## aqueous-phase [SbF5(H2O)], S = 0 state in an octahedral environment
ωB97M-V/SMD//B3LYP-D4 with no outer waters results
HOMO energy: -13.850 eV
E_LUMO (possibly a diffuse state): -0.895 eV
solvation energy from a continuum solvent model: -103.6 kJ mol⁻¹
net dipole moment: 9.45 D

## iPrOH adsorbed on a free monolayer of MoS2, with one top S in 16 missing, intact molecule, surface coverage 0.72 nm^-2
rev-vdW-DF2//r2SCAN+rVV10 results
remark: not checked against measurements
E_ads (negative for stable adsorption): -0.38 eV

## titanium tetrafluoride in #62
r2SCAN+rVV10//rev-vdW-DF2 results
remark: not checked against measurements; has imaginary modes
Gibbs energy of formation, harmonic approximation, 200 °C, F2 pressure 1 bar, from solid Ti: -3.338 eV per atom
Gibbs energy of formation, harmonic approximation, 300 °C, F2 pressure 1 bar, from solid Ti: -3.276 eV per atom
Gibbs energy of formation, harmonic approximation, 400 °C, F2 pressure 1 bar, from solid Ti: -3.216 eV per atom

## zinc-blende SiGe in F-43m, Cu on Si's site, an ordered alloy, charge -2, spin 1/2, about Cs symmetry, nucleus: Si with 4 Ge at 2.41 Å, 2.41 Å from the atom with the most spin, mean of 2 alike
PBEsol on HSE06 geometries results
spin-up minus spin-down electron count in the atom's Voronoi cell: 0.031 electrons

## a-InGaZnO (In:Ga:Zn = 3:1:2), O atom (bonded to 2 In and 1 Zn; 2.85 Å from the defect) at an O vacancy (charge 0; the missing O was bonded to 1 In, 1 Ga and 2 Zn; nearest metals In at 1.4 Å, Zn at 1.8 Å, Zn at 2.6 Å, Ga at 3.0 Å and Ga at 3.6 Å)
r²SCAN results
remark: such values missed their lab check; a learned potential made the glass
C_Q (e²qQ/h) of ¹⁷O: 5.55 MHz
η_Q: 0.64

## clean Cu(111), reaction [C4H9S]* + Ru(tmm)(CO)3 → [C4H9S]Ru(tmm)(CO)2* + CO (Ru(tmm)(CO)3 = tricarbonyl(trimethylenemethane)ruthenium) at a full inhibitor layer of diethyl sulfide (bound by Et2S → C4H9S* + ½ H2; 2.7 per nm²), slab cell with a surface area of 1.48 nm²
r2SCAN+rVV10 results
remark: not checked against measurements
adsorbed-product state energy with respect to the isolated reactants: 0.74 eV

## InAs (F-43m) with 6.25% of the As atoms replaced by Se (1.1×10²¹ cm⁻³), neutral dopant superlattice, r2SCAN+rVV10 cell parameters of the undoped host
r²SCAN results
remark: not checked against measurements
Δ(E_F − E_CBM) on switching on spin-orbit coupling for the pristine host in the rigid-band approximation (RBA) at the same n-type carrier density: -0.004 eV

## titanium aluminide in #123, decohesion between adjacent (111) planes, L1_0 structure, cleaved at an interlayer spacing of 2.31 Å, mixed Ti-Al termination on both surfaces
r²SCAN results
remark: r2SCAN probably overstates the clean faces' magnetism
decohesion energy without relaxation at a separation of 1.05 Å beyond the equilibrium interplanar spacing: 1.995 J m-2
decohesion energy without relaxation at a separation of 1.4 Å beyond the equilibrium interplanar spacing: 2.541 J m-2
decohesion energy without relaxation at a separation of 1.9 Å beyond the equilibrium interplanar spacing: 3.013 J m-2
decohesion energy without relaxation at a separation of 2.6 Å beyond the equilibrium interplanar spacing: 3.325 J m-2
decohesion energy without relaxation at a separation of 3.6 Å beyond the equilibrium interplanar spacing: 3.472 J m-2
energy per unit area to pull the two halves far apart without relaxation: 3.518 J m-2

## clean Rh(111), ordered monolayer of the thiol C12H26S (R-SH → RS* + ½ H2, R = dodecyl), 1-molecule cell, 4.02 molecules/nm²
rev-vdW-DF2 results
remark: this kind of calculation missed its lab check
coating thickness t (highest atom of the surface before coating to highest atom of the monolayer, H ignored): 12.5 Å

## carbon in #227, strained along the (100) plane normal, no lateral cell relaxation
r²SCAN results
ΔV/V_0 at 18% tensile strain: 18.0 %
ΔV/V_0 at 21% tensile strain: 21.0 %
ΔV/V_0 at 24% tensile strain: 24.0 %
ΔV/V_0 at 27% tensile strain: 27.0 %
ΔV/V_0 at 30% tensile strain: 30.0 %

## RP-structured Sr3Zr2O7, (001) film at +2% biaxial strain, space group Cmc21
GGA-PBEsol results
remark: not checked against measurements
deformation energy vs. the unstressed lattice: 93.3 meV per formula unit
mean in-plane stress σ_∥ (tension positive): 4.2 GPa

## Pca2₁ ZrO2 with 6.25% Gd on cation sites, compensated by vacancies on 1.56% of O sites, in-plane lattice fixed to the polar phase's (001) plane at -2% biaxial strain, most stable orientation of this phase, one Zr30Gd2O63 special quasirandom structure
r2SCAN+rVV10 results
effective coordination number of gadolinium: 6.9
mean bond length around Gd: 2.320 Å
effective coordination number of zirconium: 6.6
mean bond length around Zr: 2.139 Å
effective coordination number of oxygen: 3.4
mean bond length around O: 2.144 Å

## wurtzite InN in P63mc, F on N's site, charge +2
r²SCAN results
off-centre shift of fluorine relative to the lattice site: 0.01 Å

## gaseous RuMe, name: methylruthenium
B2GP-PLYP-D3(BJ)//ωB97X-D3(BJ) results
remark: not checked against measurements; a ground state's spin is unsure
adiabatic ionization energy (AIE): 7.44 eV

## isolated S⁰–Se⁰ atom pair, lowest-energy electronic solution found, classical scattering integral over the repulsive part of the pair potential, energy as E_CM
scalar-relativistic MP2 results
remark: not checked against measurements
momentum-transfer cross section at 100 eV: 3.66 Å²
momentum-transfer cross section at 300 eV: 2.13 Å²
momentum-transfer cross section at 1000 eV: 1.05 Å²

## Ru occupying Al sites at the coincidence-lattice interface of RuAl(110) against Ti-terminated TiN(111), one antisite atom per 1.64 nm², 13:21 coincidence of surface cells, 11.3° rotation, TiN strained by 1.7% and -1.2%
GGA-PBEsol results
remark: not checked against measurements; an idealized interface, with no sites tried inside the TiN
segregation energy at the most stable site, relative to a substitutional site in bulk RuAl (negative = favorable segregation): -0.73 eV

## TaI5* + AlI2* -> TaI4* + AlI3* on Al-terminated Al3Ta (110)
harmonic transition-state theory on r2SCAN+rVV10//rev-vdW-DF2 results
remark: the same calculation in rev-vdW-DF2 missed its lab check on barriers
lg(k_f/s⁻¹) at 200 °C, site-normalised, unit coverages: 12.4
lg(k_f/s⁻¹) at 300 °C, site-normalised, unit coverages: 12.4
lg(k_f/s⁻¹) at 400 °C, site-normalised, unit coverages: 12.4
log10 of the reverse rate coefficient in s⁻¹ per surface site at 300 °C, for unit coverages of the reacting species: -1.0

## isolated Sc⁰–Pd⁰ atom pair, lowest state found, referenced to the free atoms
scalar-relativistic ωB97M-V results
remark: not checked against measurements
two-body interaction energy at 1.2 Å separation: 43.06 eV
two-body interaction energy at 1.3 Å separation: 26.09 eV
two-body interaction energy at 1.4 Å separation: 15.21 eV
two-body interaction energy at 1.5 Å separation: 8.389 eV
two-body interaction energy at 1.6 Å separation: 4.184 eV
two-body interaction energy at 1.8 Å separation: 0.116 eV

## step in which adsorbed CH2CHCCH2 and adsorbed O react to give adsorbed CH2CHCCH and adsorbed OH on Ir(211)
RPBE//rev-vdW-DF2 results
remark: not checked against measurements
reaction energy for separately adsorbed reactants and products: 0.08 eV

## SiH3 + H⁻ channel of DEA to gaseous SiH4
r2SCAN-D4//ωB97X-D3(BJ) results
remark: not checked against measurements
thermodynamic threshold energy at 0 K: 3.03 eV

## silicon (100)-(2×1) with a single chlorine on each dimer atom, etch step (*Si)SiCl3 → *SiCl + SiCl2(g) (SiCl2 leaving; once the site has reacted with 2 Cl2), A = 1.18 nm² per surface cell
transition-state theory on ωB97M-V//r2SCAN+rVV10 with a CCSD(T) cluster correction results
remark: r2SCAN+rVV10 missed its lab check on barriers; includes the strain of a crowded layer
log10 of the rate constant for crossing the barrier (in s⁻¹) at 25 °C: -5.4
log10 of the rate constant for crossing the barrier (in s⁻¹) at 250 °C: 2.5
log10 of the rate constant for crossing the barrier (in s⁻¹) at 600 °C: 6.7

## dysprosium-doped zinc blende AlN, 4.17 at.% on the cation sublattice, zero pressure, one Al46Dy2N48 SQS
r2SCAN+rVV10 results
remark: not checked against measurements
lattice constant a: 4.402 Å

## gaseous CdBr⁻, singlet, anion of: cadmium monobromide
ωB97X-D3(BJ) results
net Hirshfeld charge on the Cd atom: -0.30 e
net Hirshfeld charge on the Br atom: -0.70 e

## beta-Si3N4 in P63/m, Si on N's site next to a vacancy of N, charge -1, spin 1/2, on the N site with 3 Si at a mean 1.74 Å and the N site with 3 Si at a mean 1.74 Å, about C1 symmetry, nucleus: N with 3 Si at 1.73 to 1.74 Å, 6.03 Å from the atom with the most spin
HSE results
remark: this charge is never the stable one
¹⁴N Fermi contact hyperfine constant: 7.54 MHz
b(¹⁴N) in A∥ = a + 2b: 0.76 MHz
¹⁴N nuclear quadrupole coupling constant: -2.53 MHz
quadrupolar asymmetry parameter η_Q: 0.03
spin-up minus spin-down electron count in the atom's Voronoi cell: 0.016 electrons
PAW-sphere s spin population of the atom: 0.002 electrons

## Pca2₁ HfO2 with 3.12% Ba on cation sites, compensated by vacancies on 1.56% of O sites, (001) layer under equibiaxial strain of +1%, one Hf31BaO63 special quasi-random cell, domain-wall-free polarization reversal through the tetragonal phase
r2SCAN+rVV10 results
remark: not checked against measurements; the tetragonal structure is no minimum here, so the path may pass by others
ferroelectric switching energy barrier: 80.4 meV per formula unit
energy of the polarization-reversed state with respect to the starting state, for a fixed dopant arrangement: 48.3 meV per formula unit
½ΔP on switching, c-axis component: 45.3 μC/cm2

## gaseous HfI3, name: hafnium triiodide
B2GP-PLYP-D3(BJ)//ωB97X-D3(BJ) results
remark: not checked against measurements; probably a little low, as the bonds to iodine come out too short
vertical electron affinity: 1.20 eV

## the gas-phase ligand exchange VOCl3 + BH3 → VH(O)Cl2 + BH2Cl
PBE0-D3(BJ)//ωB97X-D3(BJ) results
remark: not checked against measurements
Δ_rH(298 K): 32.9 kJ mol⁻¹

## amorphous phase of HfO2, one H2 molecule, site of lowest insertion energy in one supercell, nearest atom of the unperturbed glass 2.1 Å from its center, tightest contact H–O 1.97 Å, thermal motion neglected
r2SCAN+rVV10 results
remark: a learned potential made the glass; for the intact gas, which may also react with the glass
highest harmonic frequency of the guest (host atoms fixed): 4210 cm-1
harmonic wavenumber ν̃ of the 2nd highest guest mode in a rigid glass matrix: 960 cm-1
3rd highest harmonic eigenfrequency of the guest with the glass immobilised: 700 cm-1
ω_harm of the guest (4th highest mode, fixed host): 580 cm-1
ω_harm of the guest (5th highest mode, fixed host): 380 cm-1
ω_harm of the guest (6th highest mode, fixed host): 250 cm-1

## single F atom inserted into amorphous TaN, in one cell, at the most stable site, with nearby atoms Ta 2.16, Ta 2.25, Ta 2.39, N 2.44, N 2.47 Å away, without zero-point energy
r²SCAN results
remark: not checked against measurements; a learned potential made the glass
solution energy per atom at the most stable site relative to F2 gas: -3.75 eV

## ZnF* on Mo(110)
rev-vdW-DF2 results
remark: some starts fell apart, so it may be short-lived
total net Bader charge summed over the adsorbate atoms: -0.55 e
ΔΦ upon adsorption (1 adsorbate per 1.12 nm²): -0.09 eV
upper end of the adsorbate's harmonic vibrational spectrum: 365 cm-1

## SrPtSn in #62, DFT-r2SCAN optimised structure, b_0 < a_0 < c_0
r²SCAN results
Sharvin conductance per unit area through the (001) plane: 0.316 ×10¹⁵ S/m²
Sharvin conductance per unit area through the (100) plane: 0.256 ×10¹⁵ S/m²
Sharvin conductance per unit area through the (010) plane: 0.349 ×10¹⁵ S/m²
Sharvin conductance per unit area through the (110) plane: 0.328 ×10¹⁵ S/m²
Sharvin conductance per unit area through the (101) plane: 0.302 ×10¹⁵ S/m²
Sharvin conductance per unit area through the (011) plane: 0.355 ×10¹⁵ S/m²

## CH adlayer on the Al/Co-terminated CoAl(110) surface, lateral cell area: 0.91 nm²
rev-vdW-DF2 results
surface work function at 1.1 adsorbates/nm²: 4.83 eV
q_Bader per adsorbate (average, 1.1 nm⁻²): -0.90 e
surface work function at 4.4 adsorbates/nm²: 4.22 eV
q_Bader per adsorbate (average, 4.4 nm⁻²): -0.86 e
surface work function at 9.9 adsorbates/nm²: 3.96 eV
q_Bader per adsorbate (average, 9.9 nm⁻²): -0.98 e